Calculated properties

* Mo3NbS8 [Imm2]: r2SCAN+rVV10 volume 18.4 Å³/atom